Crystal, Space group, Method, Result
mercury cobalt sulfide (HgCo2S4), Fd-3m, r²SCAN+rVV10, volumetric mass density 6.28 g/cm3; energy relative to competing phases 20 meV per atom; cohesive energy per atom 3.71 eV atom⁻¹
Sr-Mg-Sn compound SrMg5Sn2, Immm, DFT (r2SCAN), volumetric mass density 3.50 g/cm3; energy relative to competing phases 47 meV per atom; cohesive energy per atom 2.41 eV atom⁻¹; DOS at the Fermi level 0.28 per eV per atom
hafnium vanadium hydride (HfV2H4), I41/a, DFT (r2SCAN), volumetric mass density 8.33 g/cm3; cohesive energy per atom 3.93 eV atom⁻¹; DOS at the Fermi level 0.44 per eV per atom
antiperovskite lithium oxide bromide, -, DFT (r2SCAN), volumetric mass density 3.14 g/cm3; energy relative to competing phases 40 meV per atom; cohesive energy per atom 3.63 eV atom⁻¹